Computed values

O(Cl) (site 3 of 3) in Rb3Mn2Cl7 (No. 139) (14.3% O-doped) was studied in PBEsol+U, where its net spin moment of the cell equals 9 μB and its largest spin moment on one atom equals 4.335 μB. Within r²SCAN+D4, Ga(Al)^{0} in Ga2AlSb3 (No. 8) (30 atoms per supercell, pure elements as reference) (remark: doubtful: it includes the strain energy of another functional's geometry) is found to have a defect formation energy of 0.03 eV. Within GGA-PBE, a neutral Si vacancy in Hf3Si3N8 (R3) (28-atom cell) is found to have a calculated widest gap near the Fermi level of 2.279 eV and a calculated gap between filled and empty levels of 0.000 eV. Pt3Cd(111) (No. 221) (4.6-Å-thick slab) was studied in r²SCAN, where its surface energy equals 1.43 J/m². TaNb3N4 (No. 187) was studied in GGA-PBEsol, where its energy of formation equals -1.34 eV per atom. Within WC, a (0001) film of La (t ≈ 9 Å, outermost La atoms replaced with Y) is found to have a density of states within about 0.2 eV of the Fermi level of 2.191 states/eV per atom. GaInAsSb(11-20) (No. 160) (6.5-Å-thick slab) was studied in GGA-PBEsol, where its electron affinity equals 4.61 eV. Within r²SCAN, Si(As) (site 3 of 3) in Ga6As5Sb (No. 146) (20% Si-doped) (remark: doubtful) is found to have a lattice constant c of 20.12 Å.